Simulation summary

NbW$_{2}$Si$_{6}$ (C222) | RPBE | calculated electronic band gap: 0.00 eV
hcp Al (P6$_{3}$/mmc), +1.5% shear deformation between [1$\bar{1}$00] and [11$\bar{2}$0] | DFT-LDA | energy relative to the unstrained structure: 0.144 meV/atom | shearing stress (τ): 0.318 GPa
Cr$_{2}$V$_{3}$O$_{9}$ (Cc) | PBE+U | heat of formation: -2.19 eV per atom
Zr3SnS8, sheet | optB86b-vdW | E$_{vac}$ − E$_{VBM}$: 6.61 eV
2H-SiGe | GFN1-xTB (tight binding) | lowest optical phonon frequency at Γ (imaginary shown as negative): 62.37 1/cm
Ba2TiSnO6 (P4/mmm), +0.8% biaxial strain in the (100) plane | rigid-ion Morse (force field) | average volume per atom: 13.6 A^3/atom
HgZn4S5 (R3m) | PET-OMat-S (machine-learned potential) | modulus of rigidity (Hill average): 29.02 GPa | Young's modulus E in the Hill approximation: 75.67 GPa | Voigt-Reuss-Hill Poisson ratio ν$_{VRH}$: 0.304 | longitudinal wave speed c$_{L}$ in a polycrystal: 4.619 km/s | transverse elastic wave velocity in the polycrystal: 2.453 km/s | Debye characteristic temperature from elastic data: 293.8 K
NiCo$_{2}$Si$_{6}$ (P$\bar{3}$m1) | revPBE | density of states N(E) averaged over approximately E$_{F}$ ± 0.2 eV: 0.232 states/eV per atom